When Ag substituting for Ca in CaLa2Se4 (P2/m) (1 in 4) is calculated with PBEsol, the theoretical maximum gap around the Fermi energy is 1.296 eV and the theoretical HOMO-LUMO gap is 0.000 eV. We ran HISS on the (100) surface plane of Pd7SnGe2 (No. 139) (6.0 Å thick film) (remark: doubtful: it includes the strain energy of another functional's geometry) and found that its surface formation energy is 1.22 J m⁻². When a neutral As vacancy defect (Vac_{As}) (next to 1 As, 2 Co and 1 Fe) in FeCoAs4 (No. 10) (periodic cell with 24 atoms) is calculated with PBEsol, the spin polarization near E_F is 5.83 %, the total magnetization of the cell is 1.011 μB and the largest atomic spin magnetic moment is 0.744 μB. We ran r²SCAN on ZrTiTe3 (No. 11) and found that its density of states within about 0.2 eV of the Fermi energy is 0.478 states/eV per atom. When a neutral C interstitial in WPtAl (I-4m2) (24-atom cell, from the pure elements) is calculated with HSE06 (remark: doubtful: it includes the strain energy of another functional's geometry), the formation energy E_f is 1.45 eV. When the (100) surface plane of Tl2HgSiSe4 (No. 121) (11.9 Å thick film) is calculated with r²SCAN, the surface formation energy is 0.17 J m⁻². When Ag2ZnCoTeO6 (C2) is calculated with EV93, the onset energy of strong light absorption (abs. coeff. 10/μm) is 3.399 eV, the R at 589 nm is 15.04 %, the real refractive index (589 nm) is 2.260, the extinction coefficient k at 589 nm is 0.111, the real refractive index (193 nm) is 1.696 and the extinction coefficient k at 193 nm is 1.103. We ran MACE-MPA-0 (machine-learned potential) on GaAl4P2Sb2As (No. 5) and found that its mixing enthalpy with respect to Imm2 GaAl4P2As3 and Imm2 GaAl4P2Sb3 is 13.81 meV/atom. When N substituting for O (site 4 of 7) in Na2ZrGe2O7 (P-1) (1 in 14) is calculated with r2SCAN+rVV10 (remark: doubtful: it includes the strain energy of another functional's geometry), the substitutional energy is 5.02 eV. We ran LDA on a substitutional Ga impurity at the Zr site (Ga_{Zr}) in scheelite zirconium germanate (1 out of 8) (remark: doubtful: it includes the strain energy of another functional's geometry) and found that its substitutional energy is 8.64 eV. We ran vdW-DF-C09 on the (001) surface plane of Ca2AgN (No. 63) (7.3 Å thick film) and found that its surface formation energy is 0.96 J m⁻². When the (10-10) surface of La6AlTe2 (P-62m) (22.4 Å film) is calculated with r2SCAN+D3(BJ)-ATM, the workfunction is 2.96 eV. We ran HSE06+D3 on Te2As2S (No. 166) and found that its volume per atom is 25.0 Å^3/atom. When a sheet of ZrGeSSe3 (Cmc21) (2 layers) is calculated with rVV10, the energy of cleavage is 0.44 J m⁻². When CuAgCl8 (No. 5) is calculated with rev-vdW-DF2, the R at 589 nm is 10.31 %, the real refractive index (589 nm) is 1.657, the extinction coefficient k at 589 nm is 0.574, the real refractive index (193 nm) is 2.292 and the extinction coefficient k at 193 nm is 0.298. When the (11-20) surface plane of La2RhPtP2 (No. 187) (6.2 Å thick film) is calculated with r2SCAN+D3(BJ), the workfunction is 3.50 eV. We ran r²SCAN on the (010) surface plane of IrPTe (No. 29) (18.2 Å thick film) and found that its E_vac − E_VBM is 5.15 eV. When a neutral Ag vacancy defect (Vac_{Ag}) in Pd3Ag (No. 65) (periodic cell with 32 atoms) is calculated with HSE06, the density of states within about 0.4 eV of the Fermi energy is 0.761 states/eV per atom. When the (11-20) surface of CoAuSn4 (R-3m) (13.4 Å film) is calculated with HSE06, the theoretical band-gap energy is 0.00 eV. When Ag2In3Sn3 (No. 21) is calculated with WC, the density of states within about 0.4 eV of the Fermi energy is 0.395 states/eV per atom. We ran PBEsol on the (100) surface of LaPtGe3 (I4mm) (6.7 Å film) and found that its surface formation energy is 0.94 J m⁻². We ran PBEsol on a neutral Ir vacancy defect (Vac_{Ir}) in K2IrO4 (No. 12) (periodic cell with 28 atoms) and found that its density of states within about 0.4 eV of the Fermi energy is 0.625 states/eV per atom, its spin polarization near E_F is 45.26 % and its total magnetization of the cell is 0.998 μB. We ran PBEsol on Hf5Fe4Zn (No. 123) (remark: without LO-TO splitting) and found that its top zone-centre optical mode is 241 1/cm. We ran HSE06 on Ir7NiSn3Ge (No. 8) and found that its theoretical band-gap energy is 0.00 eV. We ran HSE12s on the (100) surface plane of Mg2ZnO3 (No. 129) (9.0 Å thick film) and found that its EA is 2.84 eV. When Bi3S4 (No. 166) is calculated with HSE06+D3(BJ), the density of states within about 0.4 eV of the Fermi energy is 0.281 states/eV per atom. We ran GAM on the (001) surface of CsKO (C2/m) (6.8 Å film) and found that its theoretical minimum vertical band gap is 0.580 eV. We ran HSE06 on BeZn2Te3 (P3m1) and found that its theoretical minimum vertical band gap is 2.677 eV. When the (001) surface plane of V4Pd5 (No. 139) (3.7 Å thick film) is calculated with MACE-MPA-0 (machine-learned potential), the surface formation energy is 1.70 J m⁻². We ran MACE-MPA-0 (machine-learned potential) on the (010) surface plane of YWO4 (No. 65) (13.8 Å thick film) and found that its surface formation energy is 0.64 J m⁻². When a substitutional Co impurity at the B site (Co_{B}) in SrB2PtO6 (No. 148) (1 out of 8) is calculated with HSE06 (remark: doubtful: two programs disagree under PBEsol), the substitutional energy is 4.07 eV. When the (100) surface of Rb2RuCl4Br2 (I4/mmm) (14.2 Å film) is calculated with LDA, the workfunction is 5.98 eV.